Calculated properties

compound, symmetry, theory, total magnetic moment per atom [Bohr magnetons per atom]
Sc2O2Te, P-3m1, r2SCAN, 0.00
Hf2 Mn1 S4, "Fd-3m, #227", r2SCAN, 0.61
Be2 Os1, "I4/mmm, #139", r2SCAN, 0.00
Al1 Te3 Zr1, "R3m, #160", r2SCAN+D4, 0.00